[DFT (PBEsol)] Y3N2S (P-3m1), wavelength: 555, thickness: 200: red–green coordinate a* = 10, CIE 1976 colour parameter b* = -17, CIELAB chroma = 20, flat-surface solar absorptance = 57 %, daylight transmittance at a film thickness of 200 nm = 13 %, bandwidth of hyperbolic dispersion = 0.45 eV
[r2SCAN+rVV10] Rb3Cu5Se5 (C2221), wavelength: 633, thickness: 10: red–green coordinate a* = 9, CIE 1976 colour parameter b* = -14, CIELAB chroma = 17, flat-surface solar absorptance = 66 %, daylight transmittance at a film thickness of 10 nm = 96 %, bandwidth of hyperbolic dispersion = 1.51 eV
[r2SCAN meta-GGA] Rb6GaP2 (Ibam), wavelength: 555, thickness: 200: red–green coordinate a* = 5, CIE 1976 colour parameter b* = 6, CIELAB chroma = 7, flat-surface solar absorptance = 73 %, daylight transmittance at a film thickness of 200 nm = 5 %, bandwidth of hyperbolic dispersion = 0.22 eV
[r2SCAN+rVV10] MgIn4N5 (I-4), wavelength: 633, thickness: 10: red–green coordinate a* = -2, CIE 1976 colour parameter b* = -14, CIELAB chroma = 14, flat-surface solar absorptance = 74 %, daylight transmittance at a film thickness of 10 nm = 89 %, bandwidth of hyperbolic dispersion = 0.00 eV
[r2SCAN meta-GGA] Ti7O9N2 (C2/m), wavelength: 555, thickness: 200: red–green coordinate a* = 15, CIE 1976 colour parameter b* = -5, CIELAB chroma = 16, flat-surface solar absorptance = 64 %, daylight transmittance at a film thickness of 200 nm = 10 %, bandwidth of hyperbolic dispersion = 0.00 eV
[r2SCAN meta-GGA] Sc3HfN4 (Cmmm), wavelength: 633, thickness: 10: red–green coordinate a* = -1, CIE 1976 colour parameter b* = -32, CIELAB chroma = 32, flat-surface solar absorptance = 46 %, daylight transmittance at a film thickness of 10 nm = 95 %, bandwidth of hyperbolic dispersion = 0.00 eV
[r2SCAN meta-GGA] Ca2Al3Hf18N23 (R3m), wavelength: 800, thickness: 10: red–green coordinate a* = -6, CIE 1976 colour parameter b* = 18, CIELAB chroma = 19, flat-surface solar absorptance = 15 %, daylight transmittance at a film thickness of 10 nm = 75 %, bandwidth of hyperbolic dispersion = 0.01 eV
[r2SCAN+rVV10] Li7Mg6Pd6AgSn7 (R3), wavelength: 633, thickness: 10: red–green coordinate a* = 44, CIE 1976 colour parameter b* = -22, CIELAB chroma = 50, flat-surface solar absorptance = 33 %, daylight transmittance at a film thickness of 10 nm = 77 %, bandwidth of hyperbolic dispersion = 0.00 eV